DFT results

Ca/Ti co-doped rocksalt Al₀.₇₅Sc₀.₂₅N with 8.33% Ca and 8.33% Ti on the cation sites, stress-free, one quasi-random Al28Sc12Ti4Ca4N48 cell / r²SCAN+rVV10 / effective coordination of Ti atoms 5.7 / average first-shell bond length of Ti 2.076 angstrom / effective coordination of N atoms 5.5 / average first-shell bond length of N 2.097 angstrom
antipolar orthorhombic Hf₀.₅Zr₀.₅O₂ (Pbca) with 6.25 cat.% Al, 3.12 cat.% Ti and charge-compensating oxygen vacancies (1.56% of O sites), stress-free, one quasi-random Zr15Hf14Al2TiO63 cell / r²SCAN+rVV10 / effective coordination of Ti atoms 5.2 / average first-shell bond length of Ti 1.961 angstrom / effective coordination of O atoms 3.4 / average first-shell bond length of O 2.114 angstrom
perovskite SrTiO₃/SrHfO₃ (001) superlattice, 3 and 1 cation planes in turn, stress-free, space group Pc / r²SCAN+rVV10 (remark: not checked against measurements; its symmetry isn't settled) / Ti-site ECoN 5.7 / maximum atomic displacement of Ti relative to its ideal position 0.14 angstrom / average bond length dav of Hf 2.055 angstrom / shortest Hf bond length 2.036 angstrom / Hf-site ECoN 6 / maximum atomic displacement of Hf relative to its ideal position 0.03 angstrom